Crystal	Space group	System	Method	Remark	Result
LuFe2Si2(100) surface	I4/mmm, #139	5.8 Å thick	HSE06	doubtful	work function 4.17 eV
TiCuAl6	P4/mmm	neutral Ti-on-Cu antisite, 32-atom cell	r²SCAN	-	mean outward shift of the defect site's first shell of neighbours 0.032 Å; largest shift of a host atom 0.111 Å
Y2RhNiAl	Imm2, #44	-	PET-OMat-S (machine-learned potential)	-	lowest optical phonon at the zone centre (negative if imaginary) 105.7 cm⁻¹
AlMgZnSbO6	R3, #146	-	HSE06	-	volume 10.0 Å³/atom
MgLa4Zn	P4/mmm, #123	neutral Mg vacancy defect, 24 atoms per supercell	r²SCAN	-	mean outward shift of the defect site's first shell of neighbours -0.184 Å; largest shift of a host atom 0.184 Å
SrScAs	I4/mmm, #139	Na-on-Sr substitution, substitution level 1/10	vdW-DF3-opt2	-	density of states within about 0.4 eV of the Fermi level 1.016 states/eV per atom
TiRuFeGe	F-43m, #216	neutral Ti vacancy defect, 32 atoms per supercell	PBEsol	-	net spin moment of the cell 1.9 μB; largest spin moment on one atom 0.568 μB
La3Pt7Ag2	C2/m, #12	neutral Pt on the Ag site, relative to the pure elements, supercell of 36 atoms	PBEsol	-	defect formation energy -0.98 eV